{"compound": "intermetallic Ba₈PdGa₂", "space_group": "C2/m", "method": "r²SCAN+rVV10", "nearest-neighbour Ba–Pd distance [Å]": 3.14, "nearest-neighbour Ba–Ga distance [Å]": 3.38}
{"compound": "intermetallic Ti₃Pt₂Ga₄", "space_group": "C2/m", "method": "r2SCAN", "nearest-neighbour Pt–Ga distance [Å]": 2.51, "nearest-neighbour Ti–Ga distance [Å]": 2.72}